Task: estimate the r2SCAN+rVV10 result for TaRu(101) deposited on CdZnTe2(112) [zincblende (110)].
Answer: d_min (film–substrate) 2.48 Å and dipole-induced potential shift at the interface 0.81 eV